ordered AlP0.5As0.5 (11-20) [R3m], 7.9 Å film by DFT-PBE => average nearest-neighbor distance 2.388 Å, distance between the top and bottom atomic planes of the slab 6.621 Å, minimum interatomic distance 2.333 Å
BN [I-4m2], neutral N vacancy defect (v_N), under -2% of biaxial strain in the (001) plane, 32-atom cell by DFT-HSE06 => computed largest energy gap near the Fermi level 2.770 eV, computed E_gap (HOMO-LUMO) 1.236 eV, total spin moment per cell 1 μB, highest spin magnetic moment among all atomic sites 0.119 μB [expt.: undoped BN (phase not stated): band gap = 6.4 eV (300 K, indirect)]